Simulation summary

C₄H₈N₃O₄As (space group P1)
functional: B3PW91
calculated energy gap: 5.01 eV

Li₂Lu₂Pd₂SnSi (space group R3m)
functional: PET-OMat-S (machine-learned potential)
bulk modulus: 93 GPa

FeNi₅ (space group Cmmm)
functional: EAM (force field)
remark: without LO-TO splitting
highest-frequency Γ mode without LO–TO splitting: 315 cm-1

MgZn₅SiO₈ (space group Immm)
functional: r2SCAN meta-GGA
volume per atom: 10.0 Å3/atom

LaCr₂SiGeC (space group P4mm)
functional: DFT (PBEsol)
calculated energy gap: 0.00 eV

YSc₄Mn₅ (space group P4/mmm)
functional: DFT (PBEsol)
enthalpy of formation: 0.18 eV per atom

TaW3Mo4Ru4Pt4 (space group Immm), -1.5% biaxial strain in the (001) plane
functional: DFT (PBEsol)
volume per atom: 14.5 Å3/atom

Sc₃AlGaN₅ (space group Imm2)
functional: PET-MAD-S 1.6 (machine-learned potential)
G_H: 147.2 GPa
aggregate Young's modulus Y (VRH): 358.0 GPa
VRH Poisson's ratio: 0.216
polycrystalline longitudinal elastic wave velocity v_l: 9.195 km s⁻¹
transverse acoustic velocity v_T in polycrystalline form: 5.534 km s⁻¹
Debye characteristic temperature from elastic data: 834.2 K